compound; case; method; remark; standard Gibbs energy change at 25 °C [kJ/mol]
aqueous-phase transformation of octahedral [Ga(OH)2(H2O)4]⁺ (S = 0) into trigonal bipyramidal [Ga(OH)2(H2O)3]⁺ (S = 0); balanced by liquid water; ωB97M-V/SMD//B3LYP-D4 with no outer waters; not checked against measurements; 0.0
the aqueous conversion of [Co(C2O4)(H2O)4] (octahedral, quartet, ligand bound by 2 carboxyl O) to [Co(C2O4)(H2O)3] (trigonal bipyramidal, quartet, ligand bound by 2 carboxyl O); "balanced by liquid water; ligand, in any protonation state: oxalate"; ωB97M-V/SMD//B3LYP-D4 with no outer waters; not checked against measurements; 22.7
aqueous conversion of [Mn(OH)2(H2O)3] (distorted trigonal bipyramidal, sextet) to [Mn(OH)2(H2O)] (trigonal planar, sextet); balanced by liquid water; r2SCAN-D4/SMD//B3LYP-D4 with no outer waters; not checked against measurements; 21.7
aqueous conversion of [LaCl2(H2O)7]⁺ (capped square antiprismatic, singlet) to [LaCl2(H2O)5]⁺ (capped trigonal prismatic, singlet); balanced by liquid water; PBE0-D3(BJ)/SMD//B3LYP-D4 with no outer waters; not checked against measurements; 0.0
aqueous conversion of [MoO2(C6H5O2)(OH)(H2O)] (distorted octahedral, singlet, ligand bound by 1 phenolic O and 1 phenolic OH, protonated at coordinated phenolic O) to [MoO2(C6H5O2)(OH)(H2O)2] (octahedral, singlet, ligand bound by 1 phenolic O, protonated at phenolic O); "balanced by liquid water; ligand, in any protonation state: catecholate"; r2SCAN-D4/SMD//B3LYP-D4 with no outer waters; not checked against measurements; 15.7
aqueous conversion of [Ni(C2H5O7P2)(H2O)4]⁻ (octahedral, triplet, ligand bound by 2 phosphoryl O, protonated at alcohol O and phosphoryl O) to [Ni(C2H5O7P2)(H2O)3]⁻ (octahedral, triplet, ligand bound by 3 phosphoryl O, protonated at alcohol O and phosphoryl O); "balanced by liquid water; ligand, in any protonation state: 1-hydroxyethane-1,1-diphosphonate"; r2SCAN-D4/SMD//B3LYP-D4 with no outer waters; not checked against measurements; 8.7
aqueous conversion of [Mn(OH)(H2O)5]⁺ (octahedral, sextet) to [Mn(OH)(H2O)4]⁺ (trigonal bipyramidal, sextet); balanced by liquid water; ωB97M-V/SMD//B3LYP-D4 with no outer waters; not checked against measurements; 6.7
aqueous conversion of [ZnF2(OH)(H2O)]⁻ (tetrahedral, singlet) to [ZnF2(OH)]⁻ (trigonal planar, singlet); balanced by liquid water; r2SCAN-D4/SMD//B3LYP-D4 with no outer waters; not checked against measurements; 19.6